Calculated properties

| Formula | Case | Functional | Remark | Result |
|---|---|---|---|---|
| Cl_O in amorphous In-Ga-Zn-O (In:Ga:Zn = 1:3:2) | O site, original bond lengths 1.82 Å (Ga) and 1.99, 2.00, 2.02 Å (Zn), Fermi energy at the CBM, relative to ½Cl2 and ½O2 | r²SCAN | a learned potential made the glass; not checked against measurements; one site in one model; includes a lasting rearrangement of the glass | formation energy at charge -1 2.91 eV |
| interstitial F in a-InGaZnO4 at a reduced density of 4.75 g/cm³ | site where it relaxes to a fluoride ion in charge state -1, F coordinated to two In atoms at 2.09 and 2.26 Å, E_F at the CBM, relative to ½F2 | HISS | a learned potential made the glass; not checked against measurements; one site in one model | formation energy at charge -1 -4.16 eV |
| Al(C2H5)Cl(ads) on Al3Ti(110) with Al termination | - | RPBE//rev-vdW-DF2 | the same calculation in rev-vdW-DF2 missed its lab check | formation energy relative to Al(s), CH4(g), HCl(g) and H2(g) -0.12 eV |
| O-site F in amorphous In-Ga mixed oxide ([In]:[Ga] = 1:2) | O site, pre-defect bonds 1.89/2.10 Å to Ga and 2.21/2.24 Å to In, E_F = E_C, vs. ½F2 and ½O2 | r²SCAN | a learned potential made the glass; not checked against measurements; one site in one model | formation energy at charge +1 -1.17 eV |
| CH2CH adsorbed on the Ir(211) surface | - | r2SCAN+rVV10//rev-vdW-DF2 | the same calculation in rev-vdW-DF2 missed its lab check | formation energy w.r.t. CH4(g) + H2(g) 0.76 eV |
| Cp adsorbed on Mo(321) | - | optB88-vdW//rev-vdW-DF2 | the same calculation in rev-vdW-DF2 missed its lab check | formation energy w.r.t. CH4(g) + H2(g) 3.16 eV |
| CN adsorbed on the Ru(0001) surface | - | RPBE//rev-vdW-DF2 | the same calculation in rev-vdW-DF2 missed its lab check | formation energy (gas-phase references: CH4, NH3, H2) 2.30 eV |
| CH3C(CH2)N adsorbed on Al/Ni-terminated NiAl(110) | - | optB88-vdW//rev-vdW-DF2 | the same calculation in rev-vdW-DF2 missed its lab check | formation energy (gas-phase references: CH4, NH3, H2) 2.58 eV |
| interstitial H near the interfaces of the ZrO2/SiO2 stack on Si(001) | 6.5 Å into the Si from interface 1, the upper (001) face of Si against SiO2, bonded to 2 Si at charge +1, bonded to 1 Si at charge -1, Fermi level at the VBM of Si, against H2 molecules | r²SCAN | one site in one model; its depth differs with its charge; not checked against measurements | formation energy of the defect with charge q = +1 1.02 eV |
| O_i defect in amorphous In-Zn oxide, cation ratio In:Zn = 5:1 | site that forms a peroxide in charge state 0, with O–In bond lengths of 2.11 and 2.17 Å for one O and 2.12 and 2.16 Å for the other, E_F at the CBM, referenced to ½O2 | HISS | a learned potential made the glass; not checked against measurements, and a related check on crystals missed; a single hole may be bound too weakly; one site in one model; includes a lasting rearrangement of the glass; a lower form of another sort isn't counted | formation energy at charge -1 0.47 eV |
| Ti(CH3CH(CH2)O) adsorbed on Si/Ti-terminated C54-TiSi2(131) (axes a < b < c) | - | rev-vdW-DF2 | this method missed its lab check | formation energy relative to Ti(s), CH4(g), H2O(g) and H2(g) 0.44 eV |
| Al(N(CH3)2) adsorbed on Al-terminated θ-CuAl2(001) precovered with 13.7 O per nm² | A = 1.46 nm² | optB88-vdW//rev-vdW-DF2 | the same calculation in rev-vdW-DF2 missed its lab check on clean surfaces; the surface itself rearranges; the layer rearranges into a lower form than its reference; may include a further rebuilding of the surface | formation energy relative to Al(s), CH4(g), NH3(g) and H2(g) 0.06 eV; coverage-induced change in adsorption energy from the clean surface (positive if weaker) -0.74 eV |
| amorphous indium gallium zinc oxide (In:Ga:Zn = 1:2:1 in atomic ratio) with interstitial fluorine | at a site where it rests at charge -1 as a fluoride ion, with F bonded to Ga at 1.97 Å, Zn at 2.11 Å, In at 2.45 Å, Fermi level at the conduction band minimum, against ½F2 | HISS | a learned potential made the glass; not checked against measurements; one site in one model | formation energy at charge -1 -3.56 eV |
| Ti(NH)Cl adsorbed on the N/Ti-terminated TiN(100) surface | - | optB88-vdW//rev-vdW-DF2 | the same calculation in rev-vdW-DF2 missed its lab check | formation energy relative to Ti(s), HCl(g), NH3(g) and H2(g) -2.72 eV |
| CH3C(O)CHC(O)CH2O adsorbed on the Cu(111) surface | - | RPBE//rev-vdW-DF2 | the same calculation in rev-vdW-DF2 missed its lab check | formation energy (gas-phase references: CH4, H2O, H2) 8.84 eV |
| interstitial H near the interfaces of the HfO2/SiO2 stack on Si(001) | 1.6 Å into the amorphous SiO2 from interface 1, the upper (001) face of Si against SiO2, bonded to 1 Si at charge +1, bonded to 1 Si at charge -1, Fermi level at the VBM of Si, against H2 molecules | r²SCAN | one site in one model; not checked against measurements | formation energy of the defect with charge q = -1 1.01 eV |
| O vacancy near the interface of amorphous HfO2 on monolayer WS2 | a-HfO2, distance to interface 1: 6.1 Å, site coordination: 3 Hf, E_F = E_VBM(ML WS2), reference: O2 molecule | r2SCAN+rVV10 | one site in one model; not checked against measurements | formation energy of the defect with charge q = +1 4.35 eV; formation energy of the defect with charge q = 0 6.78 eV |
| CH2CH–MoSi2(110) adsorption system (tetragonal substrate, molybdenum/silicon surface termination) | - | r2SCAN+rVV10//rev-vdW-DF2 | the same calculation in rev-vdW-DF2 missed its lab check | formation energy w.r.t. CH4(g) + H2(g) 1.79 eV |
| CCHCHCCO adsorbed on the Rh(211) surface | - | optB88-vdW//rev-vdW-DF2 | the same calculation in rev-vdW-DF2 missed its lab check | formation energy (gas-phase references: CH4, H2O, H2) 5.36 eV |
| Mo(HN(CH3)2)(N(CH3)2)(NH2) adsorbed on Mo/N-terminated β-Mo2N(001) | - | RPBE//rev-vdW-DF2 | the same calculation in rev-vdW-DF2 missed its lab check | formation energy relative to Mo(s), CH4(g), NH3(g) and H2(g) 3.87 eV |
| Si-terminated HfSi(210) slab with SiN(CH3)2 adsorbed (bulk axes b < c < a) | - | rev-vdW-DF2 | this method missed its lab check | formation energy ΔE_f with respect to gaseous CH4, NH3, SiH4 and H2 0.58 eV |
| O-site F in amorphous Ga-Zn mixed oxide ([Ga]:[Zn] = 1:2) | parent site O, CN = 3: Ga 1.82 Å, Zn 1.92 Å, Zn 1.99 Å, Fermi level: CBM, references: ½F2, ½O2 | r²SCAN | a learned potential made the glass; not checked against measurements; one site in one model; includes a lasting rearrangement of the glass | formation energy at charge -1 0.78 eV |
| CH3C(CH3)NCCH2 adsorbed on Ni/Si-terminated NiSi(111) | - | optB88-vdW//rev-vdW-DF2 | the same calculation in rev-vdW-DF2 missed its lab check | formation energy (gas-phase references: CH4, NH3, H2) 4.12 eV |
| N_O in amorphous In-Ga-Zn-O (In:Ga:Zn = 2:1:2) | parent site O, CN = 3: Ga 1.90 Å, In 2.04 Å, In 2.11 Å, Fermi level: CBM, references: ½N2, ½O2 | HSE | a learned potential made the glass; not checked against measurements, and a related check on crystals missed; one site in one model | formation energy at charge +1 5.43 eV; formation energy at charge -1 3.54 eV |